DFT results

When an unsupported ultrathin film of rutile-phase TiO2 (P42/mnm) consisting of 6 cation planes parallel to (110) (2×1 lateral cell (38 Å²), no adsorbates, 1 substitutional Al at Ti sites and 1 H_i, dopants in the subsurface cation layer) is calculated with r2SCAN+rVV10 (remark: not checked against measurements), the solution energy (taking up corundum and H2O and giving off rutile TiO2) is -0.189 eV per Al and the change on doping in the vacuum-level step (face near the dopants minus far face) is 0.09 eV.